DFT results

* PbSiGe₂ (Amm2, no. 38): PET-OMat-S (machine-learned potential) bulk modulus 49 GPa
* MnCo2Pt8 (C2/m): MACE-MPA-0 (machine-learned potential) bulk modulus 237 GPa
* Ba₂Pd₆GaAs (R3̄m, no. 166): HSE06 hybrid DFT bulk modulus 81 GPa
* NiRuCu₆ (P4/mmm, no. 123): PET-OMat-S (machine-learned potential) bulk modulus 167 GPa
* Zr₃Ge (Pm3̄n, no. 223): DFT (PBEsol) bulk modulus 115 GPa
* Sr₂Mg₂SiGe (Ima2, no. 46): DFT (PBEsol) bulk modulus 44 GPa
* RaBi₂O₆ (P3̄1m, no. 162): PET-MAD-S 1.6 (machine-learned potential) bulk modulus 69 GPa
* Cr₃PtAu₄ (P2/m, no. 10): PET-OMat-S (machine-learned potential) bulk modulus 135 GPa